r2SCAN+rVV10 gives BaPbSi₂O₆ (#4) a shear modulus of elasticity of 27 GPa and an elastic modulus (E) of 67 GPa.
r²SCAN predicts that LiPt₃B (#189) has a shear modulus of elasticity of 53 GPa and an elastic modulus (E) of 146 GPa.
r2SCAN+rVV10 predicts that Rb₃GaSb₂ (#72) has a shear modulus of elasticity of 8 GPa and an elastic modulus (E) of 21 GPa.
r²SCAN gives Ta4Nb4Ru (C2/m) a shear modulus of elasticity of 66 GPa and an elastic modulus (E) of 178 GPa.
r2SCAN+rVV10 predicts that LuAlO₃ perovskite has a shear modulus of elasticity of 131 GPa and an elastic modulus (E) of 329 GPa.
r2SCAN+rVV10 predicts that Mo₃N₂ (#166) has a shear modulus of elasticity of 157 GPa and an elastic modulus (E) of 409 GPa.
r2SCAN+rVV10 gives SrSnGeO₅ (#2) a shear modulus of elasticity of 49 GPa and an elastic modulus (E) of 127 GPa.
r²SCAN predicts that La₃Ga (#221) has a shear modulus of elasticity of 18 GPa and an elastic modulus (E) of 46 GPa.
r2SCAN+rVV10 gives K2Cu5Te5 (Cmcm) a shear modulus of elasticity of 15 GPa and an elastic modulus (E) of 38 GPa.
r²SCAN predicts that Pt7Sn8MoS8 (P1) has a shear modulus of elasticity of 58 GPa and an elastic modulus (E) of 150 GPa.
r²SCAN gives Cd₂₄Zn₇TiO₃₂ (#8) a shear modulus of elasticity of 21 GPa and an elastic modulus (E) of 58 GPa.
r²SCAN gives Mg₂RhCu₃ (#166) a shear modulus of elasticity of 48 GPa and an elastic modulus (E) of 127 GPa.
Measurements on B2O3 (amorphous) find a shear modulus of 6.9 GPa and a Young's modulus of 17 GPa. r²SCAN gives B2O3 (R-3c) a shear modulus of elasticity of 18 GPa and an elastic modulus (E) of 39 GPa.
r²SCAN gives BaCa7Nb8O24(O2)4 (P1) a shear modulus of elasticity of 34 GPa and an elastic modulus (E) of 92 GPa.
r²SCAN predicts that TcCo2In8 (Cmmm) has a shear modulus of elasticity of 42 GPa and an elastic modulus (E) of 107 GPa.
r²SCAN gives ZrTiIr (#62) a shear modulus of elasticity of 50 GPa and an elastic modulus (E) of 137 GPa.